Computed values

r²SCAN predicts that SiO2 (space group P3121) (α-quartz structure, in compression along [10-10], other stresses relaxed) has a lateral strain normal to both the load axis and [-12-10] at 12% axial compression of 1.1 %, a lateral strain normal to both the load axis and [-12-10] at 14% axial compression of 1.5 %, a lateral strain normal to both the load axis and [-12-10] at 16% axial compression of 2.0 %, a lateral strain normal to both the load axis and [-12-10] at 18% axial compression of 2.6 %, a lateral strain normal to both the load axis and [-12-10] at 20% axial compression of 3.5 % and a lateral strain normal to both the load axis and [-12-10] at 22% axial compression of 5.1 %.
transition-state theory on r2SCAN+rVV10 predicts that bis(ethylcyclopentadienyl)ruthenium adsorbed on a full inhibitor layer of (dimethylamino)trimethylsilane (bound by SiMe3(NMe2) + H* → SiC3H9* + C2H7N; 3.4 per nm²) on amorphous InGaZnO4 with 6.9 OH per nm² (1.16 nm² cell, gas at 10 Pa) (remark: not checked against measurements; crowded by its periodic images; one patch of a glass that a learned potential made; the slab has a lower form; with estimated vibrations) has a log10 of the equilibrium site occupancy (fraction of sites) by the intact molecule at 250 °C, neglecting reactions of -8.5.
r2SCAN+rVV10 predicts that a gain peak (mostly the scissor of BH2 bonded to two Si) in the infrared difference spectrum (after less before, reacting groups only, field normal to the surface, 20 cm-1 line width) of the step BH3(g) + H* → BH2* + H2(g) (at a surface Si atom) on H-covered Si(001)-2×1 (2.4 nm² cell) (remark: not checked against measurements; this method's intensities are noisy on Si and Ge, and weak ones by twofold or more; the product may have lower forms) has an IR band strength gained per cell, quoted for a single line with the same peak height of 5.2 km/mol.
RPBE//rev-vdW-DF2 gives the reaction cyclo[C(CH2CH3)CH2CH2CH2CH2CH2]* → cyclo[C(CH2CH3)CH2CH2CH2CH2CH]* + H* on Mo(110) (remark: not checked against measurements) an energy of reaction with all species adsorbed separately of -0.54 eV.
RPA+rSE@PBEsol//r2SCAN+rVV10 predicts that aniline adsorbed on hydroxylated monoclinic HfO2(-111), with 2.3 terminal OH, 2.3 bridging OH and 2.3 H2O per nm² (coverage 0.76 per nm², intact) (remark: not checked against measurements) has an adsorbate binding energy E_b (more negative = stronger binding) of -1.33 eV.
rev-vdW-DF2//r2SCAN+rVV10 gives the reaction [C2H3O2]* + Ru(PhEt)(Et-chd) → [C2H3O2]Ru(PhEt)* + Et-chd (Ru(PhEt)(Et-chd) = (1-ethyl-1,4-cyclohexadiene)(ethylbenzene)ruthenium) at a full inhibitor layer of acetic acid (bound by AcOH → C2H3O2* + ½ H2; 7.6 per nm²), less one molecule per cell, on clean ruthenium (0001) surface (1.57 nm² cell) (remark: not checked against measurements; from a constrained structure, not a true saddle) an apparent barrier (transition state vs. separated reactants) of 2.22 eV and an activation energy from the adsorbed state of 2.74 eV.
r²SCAN gives an O atom (bonded to 2 Ga and 1 Zn at 1.80 to 1.95 Å) in a-InGaZnO (In:Ga:Zn = 3:1:1) (defect-free, quenched sample 2) (remark: such values missed their lab check; a learned potential made the glass) a ¹⁷O C_Q of 4.80 MHz and an asymmetry η_Q of the quadrupole coupling tensor of 0.65.